DFT results

Cu1 Fe3 Hf4 (space group P4/mmm) was studied in r²SCAN, where its states at Fermi level with spin-orbit coupling equals 0.55 per eV per atom and its cohesive energy with spin-orbit coupling equals 5.37 eV/atom.
Within r²SCAN, Cd1 Hg2 La1 (space group Fm-3m) is found to have a states at Fermi level with spin-orbit coupling of 0.45 per eV per atom.